compound & system & functional & remark & result \\
\hline
gaseous PBr2 & name: phosphorus dibromide & ωB97X-D3(BJ) & - & central atom–ligand distance d(P–Br) 2.189 angstrom; angle Br-P-Br 102 degrees \\
bare W(110) & reaction [C4H10N]* + MoCl5 → Cl* + [C4H10N]MoCl4* at a full inhibitor layer of butylamine (bound by BuNH2 → C4H10N* + ½ H2; 6.1 per nm²), less one molecule per cell,, 1.48 nm² cell, gas at 10 Pa & transition-state theory on rev-vdW-DF2//r2SCAN+rVV10 & not checked against measurements; from a constrained structure, not a true saddle; the adsorbed precursor is ionized, so this holds only at about one per cell; the rate leaves out the wait in a deeper state, so may be far too fast; the top may be a constrained point on the way into the layer; with estimated vibrations & log10 of the net rate per site in s⁻¹ at 250 °C, ignoring competing reactions 2.7; log10 of the net rate per site in s⁻¹ at 400 °C, ignoring competing reactions 2.2; log10 of the net rate per site in s⁻¹ at 550 °C, ignoring competing reactions 1.4 \\